First-principles data

| crystal | symmetry | system | method | workfunction [eV] |
|---|---|---|---|---|
| VCr5 | Cmmm, No. 65 | (010)-oriented surface, film thickness 6.0 Å | r2SCAN | 4.94 |
| CaRh2GaSi | P4/nmm, No. 129 | (100)-oriented surface, film thickness 4.1 Å | r2SCAN+SOC | 3.90 |